DFT results

The (110) facet of tetragonal Ti<sub>2</sub>CN (P4/mmm) (10.7 Å film) was studied in DFT (PBE), where its mean nearest-neighbour (NN) spacing equals 2.079 Å, its extent of the slab's atomic coordinates along the surface normal equals 8.706 Å and its minimum atomic pair distance r<sub>min</sub> equals 2.002 Å.